Task: estimate the PBEsol (partly with r2SCAN force constants) + T-matrix and Boltzmann transport result for Cl on N's site in wurtzite AlN [P63mc] (neutral, Cl relaxed off the site, averaged over directions) (remark: the same calculation in r2SCAN missed its lab check; the change in the bonds probably reaches beyond the atoms calculated).
Answer: defect density required to reduce the lattice thermal conductivity by 10% at 300 K 1.6e+18 per cm³ and defect density required to reduce the lattice thermal conductivity by 50% at 300 K 2.6e+19 per cm³